Simulation summary

Formula, Symmetry, Theory, Result
rhombohedral Fe₂W₃O₁₂, R3̄, r2SCAN+U, magnetic moment 0.00 μB/atom
tetragonal ordered CdSe₀.₅S₀.₅, I4₁/amd, r2SCAN+rVV10, rigidity modulus 38 GPa; elastic modulus 98 GPa
tetragonal Ru₃Si₄, I4₁22, r2SCAN, "current spin polarization (I_maj − I_min)/(I_maj + I_min) 0.00 %; lowest plasma frequency ω_p along any direction 2.03 eV; maximum directional plasma frequency ω_p,max 2.25 eV; ρλ product 25.2 10⁻¹⁶ Ω m²; ρ_0λ along the optimal transport axis 24.6 10⁻¹⁶ Ω m²; resistivity times electron mean free path along the axis where the product is largest 25.5 10⁻¹⁶ Ω m²"
tetragonal K₂Si₄O₉, P4̄2₁m, HSE06, theoretical bandgap energy 5.91 eV